Relaxed structures from a DFT study of an ordered monolayer of the thiol C11H24OS (R-SH → RS* + H*, R = 11-hydroxyundecyl, H* on a surface anion) on bare GaN(10-10)

They can include metastable forms, forms that only their symmetry keeps from distorting, and reference structures, such as a clean host or a free molecule. Many lattices were held, and may come from another functional. Learned potentials proposed many of the starting structures, and made any amorphous part.

A slab (22 C, 40 Ga, 48 H, 40 N, 2 O and 2 S atoms), relaxed in rev-vdW-DF2 with the first 40 atoms held:
154
Lattice="-2.1454 10.6106 0 -8.053 1.5158 0 0 0 48" pbc="T T F"
N -2.328 0.959 1
N -7.589 3.991 1
N -4.797 5.507 1
N -2.005 7.022 1
N -7.266 10.054 1
Ga -6.734 2.416 1.248
Ga -3.942 3.932 1.248
Ga -1.15 5.448 1.248
Ga -6.411 8.479 1.248
Ga -3.619 9.995 1.248
Ga -1.228 2.262 1.797
Ga -6.489 5.293 1.797
Ga -3.697 6.809 1.797
Ga -8.957 9.841 1.797
Ga -6.165 11.357 1.797
N -4.948 2.455 1.881
N -2.155 3.97 1.881
N -7.416 7.002 1.881
N -4.624 8.518 1.881
N -9.885 11.549 1.881
N -0.935 1.723 3.729
N -6.196 4.754 3.729
N -3.404 6.27 3.729
N -8.665 9.302 3.729
N -5.873 10.818 3.729
Ga -0.011 0.02 3.779
Ga -5.272 3.052 3.779
Ga -2.48 4.567 3.779
Ga -7.74 7.599 3.779
Ga -4.948 9.115 3.779
Ga -2.63 1.514 4.622
N -6.354 1.715 4.649
N -3.561 3.231 4.649
Ga -7.89 4.546 4.622
Ga -5.098 6.062 4.622
N -8.822 6.263 4.649
Ga -2.306 7.578 4.622
N -6.03 7.778 4.649
N -3.238 9.294 4.649
Ga -7.567 10.609 4.622
N -2.32 0.957 6.477
Ga -6.667 2.276 6.525
Ga -3.865 3.795 6.51
N -7.598 4.001 6.524
N -4.8 5.506 6.488
Ga -9.12 6.82 6.526
N -1.989 7.029 6.508
Ga -6.344 8.345 6.511
Ga -3.534 9.849 6.52
N -7.283 10.053 6.482
Ga -4.035 0.771 7.363
Ga -1.258 2.256 7.433
N -4.955 2.492 7.422
N -2.171 3.982 7.442
Ga -6.486 5.328 7.424
Ga -3.705 6.818 7.395
N -4.642 8.521 7.411
Ga -8.959 9.879 7.445
N -7.424 7.041 7.461
N -9.904 11.582 7.453
N -5.87 10.786 9.153
Ga -5.308 3.004 9.3
Ga -2.426 4.557 9.317
N -6.164 4.762 9.319
N -3.393 6.245 9.253
Ga -4.902 9.111 9.268
N -0.978 1.676 9.371
Ga -7.766 7.566 9.352
N -8.628 9.308 9.387
Ga -10.18 12.102 9.406
Ga -7.96 4.652 9.969
Ga -2.391 7.693 10.014
Ga -2.724 1.436 10.216
N -6.352 1.741 10.208
N -3.548 3.203 10.167
N -8.822 6.255 10.226
N -6.016 7.772 10.18
N -3.268 9.292 10.21
Ga -7.537 10.754 10.171
Ga -5.057 6.077 10.266
H -3.732 3.529 11.13
H -6.14 8.109 11.146
S -5.947 10.988 12.131
H -5.151 2.372 12.226
S -4.229 5.712 12.348
H -7.305 5.928 12.464
H -9.305 11.693 12.77
C -4.574 1.814 12.982
H -5.538 7.563 13.22
H -3.739 2.437 13.342
C -6.838 5.827 13.463
C -5.463 6.488 13.463
H -1.597 4.367 13.599
H -6.724 4.743 13.656
H -3.731 9.538 13.729
H -8.816 10.26 13.699
C -8.96 11.358 13.766
C -5.495 1.446 14.133
H -7.895 7.531 14.28
H -5.01 6.429 14.467
C -7.769 6.454 14.506
H -5.748 2.41 14.614
C -1.092 4.276 14.58
C -3.303 9.451 14.745
H -8.063 2.178 14.765
H -0.967 3.19 14.773
H -3.854 4.262 14.81
C -10.015 11.698 14.821
H -3.148 8.368 14.927
H -7.096 11.476 14.896
H -6.162 9.306 15.024
H -2.336 0.477 15.514
H -2.126 5.961 15.458
H -7.285 6.406 15.501
C -1.98 4.884 15.67
C -3.338 4.197 15.788
C -4.267 10.034 15.785
H -9.582 11.534 15.827
H -6.105 4.211 15.912
H -3.182 3.117 15.983
C -5.593 9.298 15.974
H -5.402 8.231 16.206
H -8.348 9.426 16.202
H -1.453 4.828 16.644
H -4.399 5.851 16.724
H -3.753 10.09 16.763
H -5.417 2.958 16.949
C -5.605 4.048 16.887
C -4.254 4.762 16.878
H -6.495 11.016 16.931
H -8.415 3.789 17.03
C -6.438 9.922 17.09
C -7.858 9.361 17.193
H -2.536 8.104 17.265
H -7.819 8.283 17.442
H -7.521 2.501 17.841
C -7.835 3.556 17.942
H -3.766 4.648 17.866
H -6.837 5.498 17.949
C -6.574 4.423 18.009
H -8.721 11.183 17.974
H -5.917 9.806 18.059
C -8.709 10.107 18.226
C -2.088 8.092 18.278
H -2.122 7.052 18.652
H -6.075 4.276 18.986
H -1.329 0.268 19.089
O -1.748 1.158 19.107
C -0.697 2.129 19.158
H -1.194 3.113 19.211
O -2.848 8.954 19.162
H -8.257 10.027 19.23
H -3.686 8.509 19.384
H -8.151 3.526 20.085
